PBEsol+SOC run on In₂CuAsSe₂ in I-4m2, under biaxial strain of +1.5% in the (001) plane finished: min. optical phonon freq. at Γ (imag. as negative) = 42.84 cm-1
r2SCAN meta-GGA run on AgHfSb (silver hafnium antimonide) in P4/nmm finished: min. optical phonon freq. at Γ (imag. as negative) = 57.65 cm-1
r2SCAN meta-GGA run on AlGa₃PSb₃ in Cm, under biaxial strain of +1% in the (010) plane finished: min. optical phonon freq. at Γ (imag. as negative) = 52.81 cm-1
PET-MAD-S 1.6+D3(BJ) (machine-learned potential) run on LiCaP in P-62m finished: min. optical phonon freq. at Γ (imag. as negative) = 153.3 cm-1